Calculated properties

amorphous-phase InGaZnO4, In atom (bonded to 5 O at 2.06 to 2.17 Å), pristine, quenched model 7
functional: r2SCAN meta-GGA
remark: such values missed their lab check, which had only other elements; a learned potential made the glass
C_Q (e²qQ/h) of ¹¹⁵In: 272 MHz
quadrupolar asymmetry parameter η_Q: 0.47